crystal & symmetry & functional & result \\
\hline
Rb2MnCl4F2 & I4/mmm & r2SCAN+U+rVV10 & density of states effective mass for electrons 6.8 mₑ; effective density of states in the conduction band at room temperature 4.4e+20 per cm³; energy of the next same-spin conduction band above the lowest conduction band 0.76 eV; valence-band hole effective mass 1.4 mₑ; effective hole mass for density of states calculations 2.9 mₑ; 300 K effective density of valence-band states N_V 1.2e+20 per cm³ \\
Ce5AgSn3 & P63/mcm & DFT (r2SCAN) & heat of formation -0.67 eV/atom \\